Computed values

When thermal ALD of Cu on Cu(111) from [Cu(Me-amd)]2, then SiH(CH3)3 (doses: 10 Pa for 2 s then 100 Pa for 10 s, with 5 s purges, Me-amd: N,N'-dimethylacetamidinate) is calculated with a mean-field microkinetic model on optB88-vdW//rev-vdW-DF2 (worse than guessing on published processes) (remark: this model missed its lab check; the precursor already loosens a ligand as it lands; the model has no sink for the precursor's carbon, so any that stays limits growth; unlimited, CVD-like growth from an endless supply of gas, with solid Si3N4 favoured), the net Cu GPC at 400 °C is 160000 atoms/nm².